Simulation summary

monoclinic hafnium(IV) oxide [P21/c], defect pair of a substitutional Zr impurity at the Hf site and a substitutional Y impurity at the Hf site, charge +1, spin 1, about C1 symmetry, nucleus: Hf with 7 O at 2.06 to 2.18 Å, 2.17 Å from the atom with the most spin; r²SCAN on HSE06 geometries; net spin on the atom (in its Voronoi cell) -0.015 electrons
3C-carborundum, substitutional Ag impurity at the Si site, 3C polytype, charge 0, spin 3/2, about Td symmetry, nucleus: Si with 4 C at 1.89 Å, 4.36 Å from the atom with the most spin, mean of 6 alike; r²SCAN on HSE06 geometries; net spin on the atom (in its Voronoi cell) 0.000 electrons
monoclinic ZrO2 [P21/c], La on Zr's site next to Nb on Zr's site, charge -1, spin 1/2, about C1 symmetry, nucleus: La with 7 O at 2.27 to 2.45 Å, part of the defect, 3.37 Å from the atom with the most spin; DD-PBE0 on HSE06 geometries; net spin on the atom (in its Voronoi cell) 0.001 electrons
zinc blende Si0.5Ge0.5 [F-43m], vanadium interstitial, an ordered alloy, charge +1, spin 2, about Td symmetry, nucleus: Si with 4 Ge at 2.40 Å, 6.06 Å from the atom with the most spin, mean of 12 alike; DD-PBE0 on HSE06 geometries (remark: the ground state is unsure; a mean over unlike nuclei or directions); net spin on the atom (in its Voronoi cell) 0.009 electrons
Si (elemental silicon), defect pair of a Te substitutional and a Sb substitutional, charge 0, spin 1/2, about C3v symmetry, nucleus: Si with 4 Si at 2.35 to 2.36 Å, 3.87 Å from the atom with the most spin, mean of 3 alike; r²SCAN on HSE06 geometries (remark: the cell is far too small for this state); net spin on the atom (in its Voronoi cell) 0.011 electrons
rutile SnO2 [P42/mnm], Hg on Sn's site, charge -1, spin 1/2, about C2h symmetry, nucleus: Sn with 6 O at 1.97 to 2.08 Å, 3.22 Å from the atom with the most spin, mean of 2 alike; DD-PBE0 on HSE06 geometries; net spin on the atom (in its Voronoi cell) -0.001 electrons
GaP (gallium monophosphide), defect pair of a H interstitial and a substitutional Mg impurity at the Ga site, charge -1, spin 1/2, about Cs symmetry, nucleus: P with 1 H at 1.55 Å, 3 Ga at 2.34 to 2.49 Å and 1 Mg at 2.49 Å, 2.49 Å from the atom with the most spin; HSE06 hybrid DFT (remark: this charge is never the stable one); net spin on the atom (in its Voronoi cell) 0.150 electrons; net s spin on the atom (in its PAW sphere) 0.023 electrons; net p spin on the atom (in its PAW sphere) 0.010 electrons; net d spin on the atom (in its PAW sphere) 0.039 electrons
ordered Hf0.5Zr0.5O2 [Pc], defect pair of a missing O atom and a substitutional W impurity at the Hf site, polar orthorhombic phase, Hf and Zr in alternate (001) planes, charge -1, spin 1/2, on the O site with 1 Hf and 2 Zr at a mean 2.11 Å, about C1 symmetry, nucleus: W with 5 O at 2.02 to 2.28 Å and 1 Zr at 2.81 Å, part of the defect and with the most spin; DD-PBE0 on HSE06 geometries (remark: this charge is never the stable one; the ground state is unsure); net spin on the atom (in its Voronoi cell) 0.813 electrons
AlN (aluminium nitride), substitutional Ta impurity at the Al site, charge -1, spin 3/2, about Cs symmetry, nucleus: Ta with 5 N at 2.08 to 2.79 Å, part of the defect and with the most spin; HSE06 hybrid DFT (remark: sensitive to the k-mesh); net spin on the atom (in its Voronoi cell) 1.649 electrons; net s spin on the atom (in its PAW sphere) 0.290 electrons; net p spin on the atom (in its PAW sphere) 0.011 electrons; net d spin on the atom (in its PAW sphere) 1.375 electrons; net f spin on the atom (in its PAW sphere) 0.004 electrons
Ge (germanium), As-vacancy complex, at the measured lattice, charge 0, spin 1/2, about Cs symmetry, nucleus: Ge with 4 Ge at 2.44 to 2.47 Å, 4.19 Å from the atom with the most spin, mean of 2 alike; r²SCAN on HSE06 geometries (remark: probably depends on the cell's size; sensitive to the k-mesh); net spin on the atom (in its Voronoi cell) 0.037 electrons
hexagonal La2O3 [P-3m1], N on O's site next to N on O's site, charge -1, spin 1/2, on the O site with 6 La at a mean 2.73 Å and the O site with 4 La at a mean 2.39 Å, about Cs symmetry, nucleus: La with 2 N at 2.34 to 2.78 Å and 5 O at 2.37 to 2.83 Å, 2.78 Å from the atom with the most spin, mean of 2 alike; PBEsol on HSE06 geometries (remark: this charge is never the stable one); net spin on the atom (in its Voronoi cell) 0.008 electrons
α-Al2O3 [R-3c], La on Al's site next to La on Al's site, charge +1, spin 1/2, about C1 symmetry, nucleus: La with 10 O at 2.11 to 3.05 Å, part of the defect, 2.64 Å from the atom with the most spin; r²SCAN on HSE06 geometries; net spin on the atom (in its Voronoi cell) -0.002 electrons
zinc-blende GaAs [F-43m], Cr on Ga's site, charge 0, spin 3/2, about C3v symmetry, nucleus: Ga with 4 As at 2.45 to 2.47 Å, 3.99 Å from the atom with the most spin, mean of 6 alike; r²SCAN on HSE06 geometries; net spin on the atom (in its Voronoi cell) 0.004 electrons
beta-Ga2O3 [C2/m], Fe on Ga's site next to Zr on Ga's site, charge +1, spin 5/2, on the Ga site with 6 O at a mean 2.00 Å and the Ga site with 6 O at a mean 2.00 Å, about C1 symmetry, nucleus: Fe with 6 O at 1.92 to 2.18 Å, part of the defect and with the most spin; r²SCAN on HSE06 geometries; net spin on the atom (in its Voronoi cell) 4.192 electrons